{"formula": "amorphous In2O3", "case": "O atom (bonded to 4 In; 3.95 Å from the defect) at an O vacancy holding two H (charge +2; as one H on metal and a hydroxyl; the missing O was bonded to 4 In; nearest metals In at 2.1 Å, In at 2.1 Å, In at 2.4 Å, In at 2.6 Å and In at 3.5 Å)", "xc": "HSE06 on r²SCAN geometries", "remark": "such values missed their lab check; a learned potential made the glass", "NQCC C_Q for ¹⁷O [MHz]": 2.72}